Calculated properties

PBEsol at r2SCAN's lattice run on alpha-alumina, Y-N pair (YAl–NO), charge +1, C1 symmetry finished: bond length N-O (at the defect) = 1.552 Å
RPBE at r2SCAN's lattice run on c-indium oxide, Zn-N pair (ZnIn–NO), charge +2, C1 symmetry finished: bond length N-O (at the defect) = 1.272 Å
r2SCAN+rVV10 run on dimerized Si(100) (2×1) with a monolayer of H, one on each dimer atom, N atom (in NO; bonded to O, and to 2 Si of the surface) of reacted NO (inserted into a surface Si-Si bond), coverage 0.85 per nm² (remark: other products may be lower) finished: bond length N-O = 1.31 Å, bond length N-Si (to the surface) = 1.80 Å, height above the adsorbate-free surface's top heavy atom = 0.8 Å